DFT results

crystal  space group  case  method  remark  result
amorphous InGaZnO4  -  In atom (bonded to 6 O at 2.10 to 2.39 Å), defect-free, quenched sample 2  LAK on r²SCAN geometries  such values missed their lab check, which had only other elements; a learned potential made the glass  ¹¹⁵In nuclear quadrupole coupling constant (C_Q) -158 MHz
H/Si(001)-(2×1) with rebonded SB-type steps  -  reaction BH3(g) + H* → BH2* + H2(g) (exchange with a surface group; the two bonds swap partners) at a surface Si atom that is rebonded to a step, surface cell area 4.73 nm²  r²SCAN+rVV10  other bonds change too  zero-point energy correction to the reaction energy from the separated reactants to the separated products -0.08 eV
cassiterite (tin dioxide)  -  Sc at the Sn position (Sc(Sn))  DFT-HSE06  a lower state may be missing; a charge may not be stable; not checked against measurements  zero-phonon line (ZPL) for electron capture at q = 0 2.30 eV; relaxation energy for electron capture in charge state 0 1.24 eV; avg. phonon energy (e⁻ capture at q = 0) 50 meV; HR factor S, lower limit (e⁻ capture, charge state 0) 24.9; classical barrier for nonradiative electron capture in the 0 charge state 0.22 eV; E_em (radiative e⁻ capture, initial charge 0) 1.06 eV
a-HfO2 (initially 6.7 OH/nm²) with 1.7 OH/nm² replaced by Br  -  surface unit cell of 1.20 nm²  r²SCAN+rVV10  a rebuilt layer, which a real surface needn't reach; one patch of a glass that a learned potential made  broken backbonds per supercell 1
TaCl5 adsorbed on AlN(0001), with NH2 on three in four of the top Al atoms and NH3 on the rest  -  coverage 1.00 per nm², intact  r²SCAN+rVV10  the slab has an unscreened polarization field  shortest Ta(adsorbate)-N(surface) bond length 3.05 Å; minimum H-bond length, surface N-H···Cl (H···acceptor distance) 2.59 Å; largest Ta-Cl bond length change upon adsorption 0.064 Å
bare amorphous Al2O3 surface  -  reaction Al(acac)2* + Hacac(g) → Al(acac)3* + H* (on O) at a top Al atom (originally bonded to 3 O), surface unit cell of 1.11 nm²  r²SCAN+rVV10  not checked against measurements; a state may be metastable; crowded by its periodic images; one patch of a glass that a learned potential made  ΔE of ligand uptake -1.17 eV
a-SiO2  -  one Xe atom, at the migration bottleneck of one glass model, inside a ring with 8 Si and 8 O members, centred 2.06 Å from the nearest atom before gas insertion, tightest contact 2.79 Å from guest Xe to host O  transition-state theory on r²SCAN+rVV10  not checked against measurements; a learned potential made the glass; uncertain by an order of magnitude or more; a real film may be far more permeable  log_10 of the 25 °C dilute-gas permeability through that cell, expressed in mol s⁻¹ m⁻¹ Pa⁻¹ -56.1; log_10 of the 200 °C dilute-gas permeability through that cell, expressed in mol s⁻¹ m⁻¹ Pa⁻¹ -40.8; log_10 of the 400 °C dilute-gas permeability through that cell, expressed in mol s⁻¹ m⁻¹ Pa⁻¹ -33.0; log_10 of the 900 °C dilute-gas permeability through that cell, expressed in mol s⁻¹ m⁻¹ Pa⁻¹ -25.1
W2N (fcc metal with ordered N in half of its octahedral holes)(001) / bcc Mo(110) junction  -  bottom-to-top order, 3:8 surface-cell match, maximum strain 2%, 8° twist between close-packed rows of successive crystals  DFT-r2SCAN  an idealized interface; a lower structure may exist  net Bader charge of the lower W2N layer normalised by area -1.1 e/nm²; net Bader charge per unit area of the upper Mo 1.1 e/nm²
bare (0001) face of ruthenium  -  tetrakis(ethylmethylamido)hafnium adsorbed on a full inhibitor layer of aniline (bound by aniline → C6H6N* + ½ H2; 1.9 per nm²), less one molecule per cell,, 1.57 nm² slab cell, gas phase at 10 Pa  transition-state theory on r²SCAN+rVV10  not checked against measurements; with estimated vibrations  lg θ_eq for molecular adsorption at 250 °C, with no reactions considered 0.0
P substituting for Si at the (112)[1-10] symmetric tilt grain boundary in C11b WSi2  -  one solute atom per 0.82 nm²  DFT-r2SCAN  not checked against measurements  Δ(2γ_int) per solute atom in the Rice-Wang model, solute at its most stable site on either fracture surface (negative = embrittling) -0.49 eV; W_sep(segregated) − W_sep(clean), solute at the lowest-energy site on either fracture surface -0.10 J/m2; free surface segregation energy E_seg (bulk WSi2 substitutional reference, solute in its lowest-energy site on either fracture surface, exothermic negative) -1.40 eV
Co(0001) (clean surface)  -  ordered monolayer of the phosphonic acid C4H11O3P (R-PO(OH)2 → RPO3* + H2, R = butyl), packing density 3.17 molecules/nm², 1 per supercell  BEEF-vdW on rev-vdW-DF2 geometries  this kind of calculation missed its lab check; such changes were mostly too negative  overlayer-induced change in work function ΔW -1.14 eV
bare (111) face of copper  -  reaction Ru(tmm)(CO)3 → Ru(CO)3* + tmm* (Ru(tmm)(CO)3 = tricarbonyl(trimethylenemethane)ruthenium) at a full inhibitor layer of 1-octanethiol (bound by OctSH → C8H17S* + ½ H2; 6.1 per nm²), 1.48 nm² slab cell, gas phase at 10 Pa  transition-state theory on optB88-vdW//r²SCAN+rVV10  not checked against measurements; from a constrained structure, not a true saddle; the inhibitors move aside, over an unknown barrier; with estimated vibrations  log10 k_fwd (k_fwd in s⁻¹, adsorbed reactant) at 250 °C -73.5
adsorbate-free W (110) facet  -  O atom (bonded to C, and to 2 W of the surface) of intact adsorbed HCOOH, 0.88 nm⁻² coverage  r²SCAN ΔSCF on r²SCAN+rVV10 geometries  not checked against measurements  O 1s XPS chemical shift referenced to O bonded to C in the free HCOOH molecule after addition of the adsorbate-free surface's work function -2.37 eV; initial-state contribution to the oxygen 1s chemical shift from oxygen bonded to carbon in HCOOH vapour, corrected by adding the adsorbate-free substrate's work function 2.00 eV; final-state relaxation contribution to the O 1s chemical shift from oxygen bonded to carbon in the free HCOOH molecule, vacuum-referenced by adding the adsorbate-free surface's work function -4.37 eV
Mo(110) surface, no adsorbates or surface termination groups  -  reaction Cu(acac)2 → Cu(acac)* + acac* (dissociative adsorption), surface cell area 1.12 nm²  r²SCAN+rVV10  not checked against measurements  reaction energy with the separated reactants as the zero of energy, to the product -6.09 eV
single gas-phase pair of neutral Ga and Kr atoms  -  lowest unrestricted SCF solution located  scalar-relativistic r²SCAN  -  ⟨S²⟩(R = 0.25 Å) 0.75; ⟨S²⟩(R = 0.3 Å) 0.75; ⟨S²⟩(R = 0.35 Å) 0.75; ⟨S²⟩(R = 0.4 Å) 0.75; ⟨S²⟩(R = 0.45 Å) 0.75; ⟨S²⟩(R = 0.5 Å) 0.75
P21/c ZrO2 with 3.12% of the cations replaced by Mg, charge-balanced by O vacancies at 1.56% site concentration  -  film constrained in plane to the (111) net of the polar phase, biaxially strained by +3%, own lowest-energy orientation, alloy modeled by one Zr31MgO63 SQS  DFT-PBEsol  not checked against measurements  shortest pseudocubic lattice parameter 4.987 Å; intermediate pseudocubic lattice parameter 5.153 Å; pseudocubic long-axis length 5.343 Å
amorphous In-Zn oxide (In:Zn = 1:2)  -  In atom (bonded to 5 O; 2.62 Å from the defect) at an O vacancy (charge +2; the missing O was bonded to 3 In and 2 Zn; nearest metals Zn at 2.2 Å, In at 2.4 Å, In at 2.4 Å, Zn at 2.4 Å and In at 2.6 Å)  HSE06 on r²SCAN geometries  such values missed their lab check, which had only other elements; a learned potential made the glass  ¹¹⁵In nuclear quadrupole coupling constant (C_Q) 227 MHz
Al3Sc  Pm-3m  free-standing 0.61 nm thick (100) film, 3 atomic layers, both faces Al-terminated, 300 K, current along [011]  RPBE on rescaled r²SCAN geometries  not checked against measurements  conductance per unit width in the ballistic limit 5.73 G₀/nm; Sharvin conductance per unit cross section G_Sh/A 0.715 ×10¹⁵ S/m²; (G_bal/A)/(G_bal/A)_bulk 1.27; fraction of bulk conductivity at the same constant scattering time 0.885
Rh  Fm-3m  free-standing 1.76 nm thick (111) film, 8 atomic layers, with 8 O atoms/nm² adsorbed in an ordered layer on the top face  DFT-r2SCAN  magnetic here, unlike the bulk, perhaps spuriously; functionals differ widely on its moments  highest atom-resolved magnetic moment 0.40 μ_B; minimum local magnetic moment (negative if antiparallel to the largest) -0.05 μ_B; signed sum of atomic magnetic moments in the 17-atom cell 1.03 μ_B
gas-phase dissociation Sn(SiMe3)Cl3⁺ → SnCl3⁺ + SiMe3  -  -  ωB97M-V//ωB97X-D3(BJ)  not checked against measurements  dissociation energy (T = 0 K) 2.81 eV
a-Si3N4 with an areal density of 4.3 per nm² for NH2 and 4.3 per nm² for NH  -  reaction N-H* + SiHCl3 → N-SiHCl2* + HCl, 1.16 nm² slab cell, gas phase at 10 Pa  transition-state theory on r²SCAN+rVV10  this method missed its lab check on sticking probabilities; includes a surface proton's move; its edge-sharing tetrahedra may be unusually reactive; one patch of a glass that a learned potential made; the slab has a lower form  activation energy of the reaction from the adsorbed state, from the local Arrhenius slope at 250 °C 0.45 eV; log10(ν / s⁻¹) of the reaction out of the adsorbed state at 250 °C 12.8; log10 k_fwd (k_fwd in s⁻¹, adsorbed reactant) at 250 °C 8.4
gas-phase dissociation nPrNH2 → CH3CH2CHNH2 + H  -  parent molecule: propylamine  ωB97M-V//ωB97X-D3(BJ)  not checked against measurements  bond strength (BDE, 0 K) 3.85 eV
gaseous MnCl  -  name: manganese monochloride  r²SCAN-D4//ωB97X-D3(BJ)  not checked against measurements  ionization energy without geometry relaxation 8.10 eV; adiabatic ionization energy 7.93 eV; VEA 1.08 eV; electron affinity E(optimized neutral) − E(optimized anion) 1.11 eV; anion vertical detachment energy 1.22 eV
single gas-phase pair of neutral K and Ca atoms  -  lowest-lying state found, classical elastic scattering, repulsive part of the interaction, vs. relative kinetic energy  scalar-relativistic r²SCAN  not checked against measurements  cross section for momentum transfer at an energy of 100 eV 3.74 Å²; cross section for momentum transfer at an energy of 300 eV 2.04 Å²; cross section for momentum transfer at an energy of 1000 eV 0.950 Å²; cross section for momentum transfer at an energy of 3000 eV 0.416 Å²
lone Ir atom on a substrate-free pristine 1H-WSe2 single layer  -  -  r²SCAN+rVV10  not checked against measurements  energy barrier for passing through the monolayer from its lowest-energy site 1.50 eV
gas-phase dissociative ionization e⁻ + GeMeF2 → GeF2 + CH3⁺ + 2 e⁻  -  -  r²SCAN-D4//ωB97X-D3(BJ)  not checked against measurements  thermodynamic energy threshold E_thr at 0 K 11.17 eV
an NbOI2-type monolayer of NbOBr2  -  at -2% strain along the metal-oxygen chain axis with the other axis held, relaxed from a polar start  DFT (LDA)  the same calculation in r2SCAN+rVV10 missed its lab check; it has no polar well  polar displacement of the metals along the metal-oxygen chain axis 0.000 Å
amorphous mixed oxide of indium, gallium and zinc in the atomic proportions 1:1:2  -  O atom (bonded to 1 In and 2 Zn; 2.88 Å from the defect) at interstitial H (charge -1; as H on metal; nearest metals Zn at 1.7 Å, In at 2.0 Å, Zn at 2.5 Å, Ga at 3.1 Å and Zn at 3.1 Å)  LAK on r²SCAN geometries  such values missed their lab check; a learned potential made the glass; usually not the lowest form at this charge; the sign means little, as η is near 1  ¹⁷O quadrupolar coupling constant C_Q -4.10 MHz
freestanding (010)-oriented monoclinic ZrO2 (P21/c) thin film with a thickness of 6 cation layers  -  F substituted for O at 2 F per O, 2 O replaced per 27 Å² on each face  PBEsol on r²SCAN+rVV10 geometries  not checked against measurements  surface formation energy (mean of both faces, relative to the crystal and free HF and H2O at 0 K) -1.0 J/m2; relative energy (references: monoclinic P21/c bulk, free HF and free H2O, 0 K) -285.7 meV per cation; reaction energy relative to the bare film per O replaced by 2 F, consuming HF and releasing H2O (negative if favorable) -1.970 eV; absolute difference in E_vac between the top and bottom surfaces 0.00 eV
zincite (zinc oxide)  -  vacancy-N pair (V(O)–N(O)), charge +1, atom: Zn with 1 N at 1.86 Å and 2 O at 1.93 Å, 1.9 Å from the defect  HSE06 ΔSCF on r²SCAN geometries  such values missed their lab check, which had only other elements  binding-energy shift of the Zn 2p photoemission peak from its position in the defect-free material 0.60 eV
decomposition of surface-bound SiH2Cl2 to SiH2Cl* and Cl* on Ru/Si-terminated CsCl-type RuSi (110)  -  -  rev-vdW-DF2  this method missed its lab check; it probably has a faster way to split  forward barrier E_a,fwd, referenced to the adsorbed reactant 0.94 eV; transition-state energy referenced to the vapor-phase reactant -0.75 eV
gaseous CF3CHFCHF2  -  name: 1,1,1,2,3,3-hexafluoropropane  ωB97M-V//ωB97X-D3(BJ)  -  energy change of the cation on relaxation from the neutral geometry -1.09 eV